{"formula": "hexagonal Mn₂Si", "sg": "P6₃/mmc, #194", "xc": "r²SCAN", "absorption of a small sphere in water (400 to 700 nm) [μm²/μm³]": 17, "absorption of a small sphere in water (700 to 1350 nm) [μm²/μm³]": 5.9}
{"formula": "hexagonal PdSbTb", "sg": "P6₃/mmc, #194", "xc": "r²SCAN", "absorption of a small sphere in water (400 to 700 nm) [μm²/μm³]": 16, "absorption of a small sphere in water (700 to 1350 nm) [μm²/μm³]": 3.3}
{"formula": "orthorhombic IrNbZn₂", "sg": "Pmmn, #59", "xc": "r²SCAN", "absorption of a small sphere in water (400 to 700 nm) [μm²/μm³]": 12, "absorption of a small sphere in water (700 to 1350 nm) [μm²/μm³]": 3.4}
{"formula": "orthorhombic AsLaS", "sg": "Pnma, #62", "xc": "r²SCAN", "absorption of a small sphere in water (400 to 700 nm) [μm²/μm³]": 11, "absorption of a small sphere in water (700 to 1350 nm) [μm²/μm³]": 3.6}
{"formula": "monoclinic Al₁₁PtSr", "sg": "C2/m, #12", "xc": "r²SCAN", "absorption of a small sphere in water (400 to 700 nm) [μm²/μm³]": 7.4, "absorption of a small sphere in water (700 to 1350 nm) [μm²/μm³]": 1.9}
{"formula": "tetragonal Al₄Ta", "sg": "I4/m, #87", "xc": "r²SCAN", "absorption of a small sphere in water (400 to 700 nm) [μm²/μm³]": 8.0, "absorption of a small sphere in water (700 to 1350 nm) [μm²/μm³]": 3.8}
{"formula": "Nb6C5O", "sg": "C2/m", "xc": "r²SCAN", "absorption of a small sphere in water (400 to 700 nm) [μm²/μm³]": 21, "absorption of a small sphere in water (700 to 1350 nm) [μm²/μm³]": 4.1}
{"formula": "tetragonal Ca₂Cu₃Sn₄Zn", "sg": "P-4m2, #115", "xc": "r²SCAN", "absorption of a small sphere in water (400 to 700 nm) [μm²/μm³]": 15, "absorption of a small sphere in water (700 to 1350 nm) [μm²/μm³]": 8.2}
{"formula": "hexagonal IrRh₂Sc₃Sn₃", "sg": "P-62m, #189", "xc": "r²SCAN", "absorption of a small sphere in water (400 to 700 nm) [μm²/μm³]": 11, "absorption of a small sphere in water (700 to 1350 nm) [μm²/μm³]": 5.7}
{"formula": "FeCoNiGa", "sg": "F-43m", "xc": "r²SCAN", "absorption of a small sphere in water (400 to 700 nm) [μm²/μm³]": 15, "absorption of a small sphere in water (700 to 1350 nm) [μm²/μm³]": 7.3}
{"formula": "orthorhombic Ag₂O₃Sr", "sg": "Pmmn, #59", "xc": "r²SCAN", "absorption of a small sphere in water (400 to 700 nm) [μm²/μm³]": 35, "absorption of a small sphere in water (700 to 1350 nm) [μm²/μm³]": 0.93}
{"formula": "orthorhombic Fe₃Rh₄Zn", "sg": "Pmmm, #47", "xc": "r²SCAN", "absorption of a small sphere in water (400 to 700 nm) [μm²/μm³]": 9.9, "absorption of a small sphere in water (700 to 1350 nm) [μm²/μm³]": 3.5}
{"formula": "Hf2IrPd", "sg": "Cmcm", "xc": "r²SCAN", "absorption of a small sphere in water (400 to 700 nm) [μm²/μm³]": 16, "absorption of a small sphere in water (700 to 1350 nm) [μm²/μm³]": 5.3}
{"formula": "orthorhombic FePS", "sg": "Pmn2₁, #31", "xc": "r²SCAN", "absorption of a small sphere in water (400 to 700 nm) [μm²/μm³]": 7.6, "absorption of a small sphere in water (700 to 1350 nm) [μm²/μm³]": 2.9}
{"formula": "orthorhombic MgSiZn", "sg": "Pnma, #62", "xc": "r²SCAN", "absorption of a small sphere in water (400 to 700 nm) [μm²/μm³]": 4.6, "absorption of a small sphere in water (700 to 1350 nm) [μm²/μm³]": 1.9}
{"formula": "monoclinic Al₂Ni₈Si", "sg": "C2/m, #12", "xc": "r²SCAN", "absorption of a small sphere in water (400 to 700 nm) [μm²/μm³]": 22, "absorption of a small sphere in water (700 to 1350 nm) [μm²/μm³]": 4.6}
{"formula": "tetragonal CGaRuY₂", "sg": "P4/mmm, #123", "xc": "r²SCAN", "absorption of a small sphere in water (400 to 700 nm) [μm²/μm³]": 14, "absorption of a small sphere in water (700 to 1350 nm) [μm²/μm³]": 6.4}
{"formula": "cubic Er₄Ga₁₂Pd", "sg": "Im-3m, #229", "xc": "r²SCAN", "absorption of a small sphere in water (400 to 700 nm) [μm²/μm³]": 11, "absorption of a small sphere in water (700 to 1350 nm) [μm²/μm³]": 3.5}
{"formula": "Sr2ZnGe3", "sg": "P63/mmc", "xc": "r²SCAN", "absorption of a small sphere in water (400 to 700 nm) [μm²/μm³]": 11, "absorption of a small sphere in water (700 to 1350 nm) [μm²/μm³]": 2.2}
{"formula": "tetragonal CaGe₂Rh₂", "sg": "P4/nmm, #129", "xc": "r²SCAN", "absorption of a small sphere in water (400 to 700 nm) [μm²/μm³]": 25, "absorption of a small sphere in water (700 to 1350 nm) [μm²/μm³]": 5.1}
{"formula": "monoclinic Cu₄Pt₃Ti₂", "sg": "C2/m, #12", "xc": "r²SCAN", "absorption of a small sphere in water (400 to 700 nm) [μm²/μm³]": 9.2, "absorption of a small sphere in water (700 to 1350 nm) [μm²/μm³]": 3.8}
{"formula": "rhombohedral Ca₂PdPt₃", "sg": "R-3m, #166", "xc": "r²SCAN", "absorption of a small sphere in water (400 to 700 nm) [μm²/μm³]": 20, "absorption of a small sphere in water (700 to 1350 nm) [μm²/μm³]": 4.7}
{"formula": "MnNi6As", "sg": "P4/mmm", "xc": "r²SCAN", "absorption of a small sphere in water (400 to 700 nm) [μm²/μm³]": 14, "absorption of a small sphere in water (700 to 1350 nm) [μm²/μm³]": 3.6}
{"formula": "Y2Pt8As", "sg": "Amm2", "xc": "r²SCAN", "absorption of a small sphere in water (400 to 700 nm) [μm²/μm³]": 16, "absorption of a small sphere in water (700 to 1350 nm) [μm²/μm³]": 3.9}